DFT results

When V_O near the orthorhombic Hf₀.₅Zr₀.₅O₂(100)/amorphous SiO₂ interface (in orthorhombic Hf₀.₅Zr₀.₅O₂, 1.8 Å from interface 2, at a mixed 1Hf/2Zr coordinated site) is calculated with HISS (remark: one site in one model; shallow levels aren't counted), the stable charge q for E_F at the VBM of orthorhombic Hf₀.₅Zr₀.₅O₂ is 2 e and the most stable charge state for E_F at the conduction band minimum of orthorhombic Hf₀.₅Zr₀.₅O₂ is -2 e.